First-principles data

LaRu2SiAs [I4mm], (100) surface, 8.4 Å film by HSE06 → density of states within about 0.2 eV of the Fermi energy 0.303 states/eV per atom
HfNbCSn [P$\bar{3}$m1], neutral C vacancy (next to 6 Hf), vs. pure elements, 32 atoms/cell by SevenNet-l3i5 (machine-learned potential) → formation enthalpy 2.6 eV